Calculations on the F$_\text{O}$–F$_\text{i}$ center in InGaZnO$_4$ (space group P2/m, monoclinic) (Ga and Zn ordered in rows, charge +1, spin 1/2, on the O site with 2 Ga and 2 Zn at a mean 1.99 Å, about C1 symmetry, nucleus: In with 6 O at 2.16 to 2.23 Å, 5.15 Å from the atom with the most spin) with r2SCAN on HSE06 geometries yield a C$_Q$(¹¹⁵In) of 179 MHz and a ∫(ρ↑ − ρ↓) dV over the atom's Voronoi cell of -0.001 electrons.

With DD-PBE0 on HSE06 geometries, we obtain for a N$_\text{i}$ center in bixbyite In$_2$O$_3$ (charge 0, spin 1/2, about C1 symmetry, nucleus: In with 5 O at 2.12 to 2.24 Å and 1 N at 2.16 Å, 2.16 Å from the atom with the most spin) a C$_Q$(¹¹⁵In) of -203 MHz and a ∫(ρ↑ − ρ↓) dV over the atom's Voronoi cell of 0.006 electrons.